Formula & Symmetry & System & Functional & Result \\
\hline
1T-vanadium(IV) selenide & - & - & N12 & DOS within ~0.4 eV of E_F 0.753 states/eV per atom; spin polarization near E_F 12.27 %; maximum atom-resolved spin moment 0.578 Bohr magnetons \\
barium hexafluorostannate & #225 & neutral vacancy on the F sublattice, 32-atom cell & r2SCAN meta-GGA & calculated max. energy gap near E_F 3.214 eV; calculated E_LUMO − E_HOMO 1.249 eV \\